First-principles data

With DFT-r2SCAN, we obtain for the (112) symmetric tilt grain boundary about the [1-10] axis in θ-CuAl2, with Sn replacing Cu (1.21 solute atoms per nm²) (remark: may include another fault beside the boundary; a lower structure may exist) a minimum Sn–Cu separation of 2.59 Å, a minimum Sn–Al separation of 2.70 Å and a grain boundary expansion relative to the clean boundary, measured along the boundary normal of 0.18 Å.